When MgAuPtAl [F-43m, no. 216] (at the lattice parameters of MgRhPtAl) is calculated with HSE06, the density of states within about 0.2 eV of the Fermi level is 0.220 states/eV per atom and the mean Fermi velocity is 14.13 10⁵ m/s.
When InTe [Fm-3m] (+2.4% biaxial strain in the (111) plane, other dimensions held) is calculated with PBEsol, the density of states within about 0.2 eV of the Fermi level is 0.499 states/eV per atom, the mean Fermi velocity is 9.380 10⁵ m/s, the energy relative to the unstrained cell is 10.55 meV/atom and the mean in-plane stress, positive in tension is 2.279 GPa.
When Ni3Au2Bi [P-6m2, no. 187] is calculated with r2SCAN, the density of states within about 0.2 eV of the Fermi level is 0.846 states/eV per atom.
We ran HSE06 on BaNi3 [R-3m, no. 166] (under uniaxial strain of -1% in the [0001] direction) and found that its density of states within about 0.2 eV of the Fermi level is 0.555 states/eV per atom, its mean Fermi velocity is 4.523 10⁵ m/s, its energy relative to the unstrained cell is 0.707 meV/atom and its uniaxial stress, positive in tension is -1.206 GPa.
When HfScCu [I4mm, no. 107] (at the lattice parameters of HfTiCu) is calculated with TM, the density of states within about 0.2 eV of the Fermi level is 1.287 states/eV per atom and the mean Fermi velocity is 2.203 10⁵ m/s.
When AuIn2 [Fm-3m] is calculated with r2SCAN, the density of states within about 0.2 eV of the Fermi level is 0.334 states/eV per atom, the mean Fermi velocity is 11.99 10⁵ m/s, the Drude plasma energy (mean over directions) is 7.572 eV and the resistivity times mean free path, ρλ (mean over directions) is 11.07 10⁻¹⁶ Ω m².
When AgCu2AsTe4 [I-42m, no. 121] (+1.6% biaxial strain in (001), no Poisson relaxation) is calculated with r²SCAN+D3(BJ), the density of states within about 0.2 eV of the Fermi level is 0.212 states/eV per atom, the energy relative to the unstrained cell is 5.176 meV/atom and the mean in-plane stress, positive in tension is 1.791 GPa.
We ran rMS-RPBEl on hafnium diantimonide [P4/nmm, no. 129] (under +2.25% shear between [110] and [001]) and found that its density of states within about 0.2 eV of the Fermi level is 0.360 states/eV per atom, its energy relative to the unstrained cell is 1.027 meV/atom and its shear stress is 0.605 GPa.
When diyttrium carbide [P-3m1, no. 164] is calculated with SOGGA, the density of states within about 0.2 eV of the Fermi level is 0.968 states/eV per atom, the mean Fermi velocity is 2.422 10⁵ m/s and the energy relative to the R-3m structure is 22.31 meV/atom.
When LaYGa2Si2 [P-3m1, no. 164] is calculated with MS2, the density of states within about 0.2 eV of the Fermi level is 0.202 states/eV per atom.
When VPd2Pt [P4/mmm, no. 123] (-1.6% equibiaxial strain in (100)) is calculated with HISS (remark: doubtful: the cells may be in different spin or electronic states, so their differences needn't come from the stated change), the density of states within about 0.2 eV of the Fermi level is 0.394 states/eV per atom, the spin polarisation near the Fermi level is 10.32 %, the largest spin moment on one atom is 1.911 μB, the energy relative to the unstrained cell is -8.445 meV/atom and the mean in-plane stress, positive in tension is -3.527 GPa.
Measurements on unstrained Fe3Ga (Fm-3m) find an ordered moment of 2.18 μB (for Fe, 298 K, site D). When L12 Fe3Ga [Pm-3m] (-1% biaxial strain in the (001) plane) is calculated with HSE03, the density of states within about 0.2 eV of the Fermi level is 0.413 states/eV per atom, the spin polarisation near the Fermi level is -36.76 %, the largest spin moment on one atom is 3.049 μB, the energy relative to the unstrained cell is -12.43 meV/atom and the mean in-plane stress, positive in tension is 3.082 GPa.
We ran rVV10 on 1T-titanium(IV) sulfide (under uniaxial strain of -2% in the [11-20] direction) and found that its density of states within about 0.2 eV of the Fermi level is 0.160 states/eV per atom, its mean Fermi velocity is 2.675 10⁵ m/s, its energy relative to the unstrained cell is 3.109 meV/atom and its uniaxial stress, positive in tension is -2.572 GPa.
We ran vdW-DF-C09 on MgPt5P [P4/mmm, no. 123] and found that its density of states within about 0.2 eV of the Fermi level is 0.412 states/eV per atom.
We ran r2SCAN on VWGe [P-62m, no. 189] and found that its density of states within about 0.2 eV of the Fermi level is 0.513 states/eV per atom.
When V3Se [Pm-3n, no. 223] is calculated with r2SCAN, the density of states within about 0.2 eV of the Fermi level is 0.605 states/eV per atom.
We ran SCAN on BaZn2Al3 [P6/mmm, no. 191] and found that its density of states within about 0.2 eV of the Fermi level is 0.395 states/eV per atom.
When Ba2CuO3 [Immm] (-1% uniaxial strain along [001]) is calculated with r²SCAN+rVV10, the density of states within about 0.2 eV of the Fermi level is 0.112 states/eV per atom, the energy relative to the unstrained cell is 0.756 meV/atom and the uniaxial stress, positive in tension is -1.450 GPa.
When WNi2 [Immm, no. 71] is calculated with HISS, the density of states within about 0.2 eV of the Fermi level is 0.364 states/eV per atom, the mean Fermi velocity is 6.735 10⁵ m/s, the shear modulus (Hill average) is 123.5 GPa, the Young's modulus (Hill average) is 325.4 GPa, the Poisson's ratio (Hill average) is 0.317 and the longitudinal speed of sound in a polycrystal is 5.729 km/s.
When CaSc2Au3 [P4/mmm, no. 123] (at the lattice parameters of CaY2Au3) is calculated with PBEsol, the density of states within about 0.2 eV of the Fermi level is 0.749 states/eV per atom, the Drude plasma energy (in the basal plane) is 4.927 eV and the resistivity times mean free path, ρλ (in the basal plane) is 11.24 10⁻¹⁶ Ω m².
We ran vdW-DF on TiFeCoSi [F-43m] (+1.5% biaxial strain in the (001) plane, other dimensions held) and found that its density of states within about 0.2 eV of the Fermi level is 0.499 states/eV per atom, its mean Fermi velocity is 2.184 10⁵ m/s, its spin polarisation near the Fermi level is 99.19 % and its largest spin moment on one atom is 0.615 μB.
We ran AM05 on Ti2V3Pd [R-3m, no. 166] and found that its density of states within about 0.2 eV of the Fermi level is 0.876 states/eV per atom.
We ran HSE06 on Sc2B3C [Imm2, no. 44] and found that its density of states within about 0.2 eV of the Fermi level is 0.184 states/eV per atom.
When MgNbIrNi [F-43m, no. 216] is calculated with rMS-RPBEl, the density of states within about 0.2 eV of the Fermi level is 0.774 states/eV per atom and the mean Fermi velocity is 3.348 10⁵ m/s.
We ran PBEsol on ScAuIn5 [P4/mmm] and found that its density of states within about 0.2 eV of the Fermi level is 0.473 states/eV per atom, its shear modulus (Hill average) is 10.55 GPa, its Young's modulus (Hill average) is 30.10 GPa, its elastic constant C11 is 94.16 GPa, its elastic constant C12 is 43.31 GPa and its elastic constant C13 is 63.75 GPa.
We ran TM on Hf2PdN [R-3m] and found that its density of states within about 0.2 eV of the Fermi level is 0.536 states/eV per atom and its mean Fermi velocity is 4.069 10⁵ m/s.
When V4CrFe [P4/mmm, no. 123] is calculated with BEEF-vdW, the density of states within about 0.2 eV of the Fermi level is 0.722 states/eV per atom.
When YCr2Ga2C [P4/mmm] is calculated with PBEsol, the density of states within about 0.2 eV of the Fermi level is 0.659 states/eV per atom, the spin polarisation near the Fermi level is 2.77 %, the shear modulus (Hill average) is 105.0 GPa, the Young's modulus (Hill average) is 257.9 GPa, the elastic constant C11 is 362.6 GPa and the elastic constant C12 is 69.20 GPa.
When InAl4P3N2 [R3m] is calculated with r2SCAN, the density of states within about 0.2 eV of the Fermi level is 0.052 states/eV per atom.
When Sr2Pt2Al [Immm] (on the lattice of Sr2Pt2Sn) is calculated with r2SCAN, the density of states within about 0.2 eV of the Fermi level is 0.423 states/eV per atom, the Drude plasma energy (mean over directions) is 4.097 eV and the resistivity times mean free path, ρλ (mean over directions) is 20.26 10⁻¹⁶ Ω m².
When BaLaTe2 [R-3m] (+2% biaxial strain in the (0001) plane) is calculated with PBEsol, the density of states within about 0.2 eV of the Fermi level is 0.517 states/eV per atom, the mean Fermi velocity is 5.156 10⁵ m/s, the energy relative to the unstrained cell is 4.735 meV/atom and the mean in-plane stress, positive in tension is 1.030 GPa.
We ran r2SCAN on TiNi2Si2 [P4/mbm, no. 127] and found that its density of states within about 0.2 eV of the Fermi level is 0.524 states/eV per atom, its largest spin moment on one atom is 0.000 μB and its spin polarisation near the Fermi level is 0.28 %.